First-principles data

| Compound | Symmetry | Functional | Remark | Result |
|---|---|---|---|---|
| In2AlGaO6 | Cm | DFT (r2SCAN) | doubtful: it includes the strain energy of another functional's geometry | formation energy -2.20 eV per atom |
| PbAgCsF$_{6}$ | P312 | DFT (r2SCAN) | - | effective mass of electrons 1.03 m_0 |
| GaVZr | I4/mmm | DFT (PBEsol) | without LO-TO splitting | maximum zone-center phonon frequency (no LO-TO splitting) 271 1/cm |
| ZnAg$_{2}$SiS$_{2}$Te$_{2}$ | C2 | hybrid DFT (HSE06) | - | computed minimum vertical band gap 1.640 eV |